Computed values

The etch step (*Si)Si(OH)3 + HF(g) → *SiH + SiF(OH)3(g) (HF breaking the last Si-Si back bond; once the site has reacted with 2 H2O) on H-Si(110) surface with each top Si atom singly terminated (1.25 nm² cell) was studied in HSE06-D3(BJ)//r2SCAN+rVV10 with a CCSD(T) cluster correction (remark: r2SCAN+rVV10 missed its lab check on barriers; may include the relief of strain in an etched pit), where its reverse activation energy relative to the adsorbed products equals 4.62 eV.